DFT results

DFT-PBEsol run on Y2Pt3Cu(10-10) (#194), 4.7 Å thick film finished: electron work function = 3.65 eV
DFT-HSE06 run on CoNi2Te2(010) (#72), 15.5 Å thick film finished: electron work function = 4.54 eV
HISS run on orthorhombic BaCu2Se2(010), 8.3 Å thick film finished: VBM depth below vacuum = 4.57 eV
DFT-PBEsol run on Fe4Co5 (I4/mmm), (110) surface, 11.9 Å film finished: electron work function = 4.98 eV
DFT-PBEsol run on Y2Fe3Al (#166) finished: lattice constant a = 5.129 angstrom, lattice parameter c = 12.62 angstrom
DFT-HSE06 run on V8Au(101) (#139), 8.7 Å thick film finished: average DOS within approximately ±0.2 eV of the Fermi level = 0.861 states/eV per atom
SevenNet-l3i5 (machine-learned potential) run on HfZrAu10Ag4 (Cmmm) finished: G_Hill = 18.31 GPa, aggregate Young's modulus Y (VRH) = 52.58 GPa, highest phonon frequency at q = 0 for the cell used in the calculation = 153.9 cm⁻¹, alloy formation enthalpy from the I4/mmm parent compounds ZrAu5Ag2 and HfAu5Ag2 = -0.115 meV per atom, ν_VRH = 0.435, v_L (polycrystal) = 3.261 km/s
PET-MAD-S 1.6+D3(BJ) (machine-learned potential) run on BeZnGe2As4(100) (#82), 8.3 Å thick film finished: E_surf = 1.26 J m⁻²
PET-MAD-S 1.6 (machine-learned potential) run on LaFeAl11 (#2), neutral La self-interstitial, 26-atom supercell, referenced to the pure elements finished: defect formation energy = 4.48 eV
HSE03 run on FeSnPb2O6 (#146) (remark: doubtful: the run may have ended in a false, metastable or unconverged electronic or spin state) finished: computed bandgap energy = 0.00 eV
DFT-PBEsol run on ordered W0.5Mo0.5Ge2(010) (#65), 4.1 Å thick film finished: electron work function = 4.52 eV
DFT-HSE06 run on Hf6ZnSn2(10-10) (#189), 13.2 Å thick film finished: average DOS within approximately ±0.2 eV of the Fermi level = 0.675 states/eV per atom
DFT-HSE06 run on WPd3, (100) film, about 9 Å thick ({0001} on the underlying hexagonal axes) finished: computed bandgap energy = 0.00 eV
DFT-HSE06 run on In3GaP2Sb2 (#6), substitutional Cd on the In site (site 1 of 3), sublattice concentration 1/12 finished: average DOS within approximately ±0.4 eV of the Fermi level = 0.115 states/eV per atom
DFT-r2SCAN run on TiIr2 (#12), substitutional Ag on the Ir site (next to 7 Ir and 5 Ti), sublattice concentration 1/24 finished: lattice constant a = 8.609 angstrom, lattice parameter b = 3.892 angstrom, lattice parameter c = 5.431 angstrom, average distance from the dopant site to its 12 nearest neighbors = 2.780 angstrom, relative change in volume per atom = 0.514 %
r2SCAN+rVV10 run on PbSn3S4 (#6) finished: harmonic mean of the directional hole effective masses = 0.188 mₑ